O interstitial (O_i) near the interface, m-HfO$_2$(001) on a-SiO$_2$, 2.3 Å into the monoclinic HfO2 from interface 2, bonded to 3 Hf at charge 0, bonded to 3 Hf at charge -2, Fermi level at the VBM of monoclinic HfO2, against O2 molecules by r2SCAN (remark: one site in one model; the defect moves or rebonds away from this site; not checked against measurements) => formation energy (charge 0) 0.84 eV, formation energy (charge -1) 2.17 eV
CH adsorbed on Si-terminated TaSi2(10-12) precovered with 7.9 Si per nm², 1.53 nm² cell by rev-vdW-DF2 (remark: this method missed its lab check on clean surfaces) => formation energy (against CH4(g) and H2(g)) 1.01 eV, change in adsorption energy from the clean surface (positive if weaker) 0.29 eV
Cu(CH3N(CH3)CH2C(CH3)O) adsorbed on Al/Cu-terminated θ-CuAl2(101) by rev-vdW-DF2 (remark: this method missed its lab check) => formation energy (against Cu(s), CH4(g), H2O(g), NH3(g) and H2(g)) 3.60 eV
AlCl2 adsorbed on Al/Ru-terminated RuAl(110) by RPBE//rev-vdW-DF2 (remark: the same calculation in rev-vdW-DF2 missed its lab check) => formation energy (against Al(s), HCl(g) and H2(g)) -3.16 eV